{"formula": "Sr6HfO8", "sg": "Fm-3m", "xc": "PBEsol", "longitudinal speed of sound in a polycrystal [km/s]": 5.659, "transverse speed of sound in a polycrystal [km/s]": 3.311, "elastic Debye temperature [K]": 424.6}